Simulation summary

clean molybdenum (110) surface, ordered monolayer of the carboxylic acid C7H6O2 (R-COOH → RCOO* + ½ H2, R = phenyl), areal density 4.77 nm⁻², 2-molecule supercell / rev-vdW-DF2 (remark: not checked against measurements) / bare-substrate work function 4.84 eV
clean gold (111) surface, ordered monolayer of the thiol C4H10S (R-SH → RS* + ½ H2, R = butyl), areal density 5.49 nm⁻², 2-molecule supercell / rev-vdW-DF2 (remark: not checked against measurements; without the herringbone reconstruction) / bare-substrate work function 5.48 eV